DFT results

r2SCAN run on bcc Mo(001)/F (6.7 atoms/nm²)/bcc Mo(001) interface, sequence from the lowest layer up, close-packed atomic rows parallel to each other (remark: an idealized interface; a lower electronic state may exist) finished: Bader net charge per nm² of interface, F = -5.1 e/nm²